First-principles data

a learned potential run on orthorhombic LiMnO₂, pair: Li Mn finished: cost of the cheapest exchange of two atoms by a learned potential = 0.86 eV, height of the lowest other order in a small cell by a learned potential = -4 meV per atom
a learned potential run on Li₄Fe₃VO₈ (space group #166), pair: Fe Li finished: cost of the cheapest exchange of two atoms by a learned potential = 0.28 eV, height of the lowest other order in a small cell by a learned potential = 1 meV per atom